Simulation summary

We ran SevenNet-0 (machine-learned potential) on Mg2Ag (No. 139) and found that its shear modulus (Hill average) is 15.37 GPa, its Young's modulus (Hill average) is 41.99 GPa, its elastic constant C11 is 63.05 GPa, its elastic constant C12 is 46.29 GPa, its elastic constant C13 is 48.10 GPa and its elastic constant C33 is 58.03 GPa.